Calculations on a neutral As-on-S antisite (site 1 of 2) in Y8As3PS4 (R-3m) (32-atom cell, from the pure elements) with optPBE-vdW (remark: doubtful: it includes the strain energy of another functional's geometry) yield a formation energy of 1.14 eV.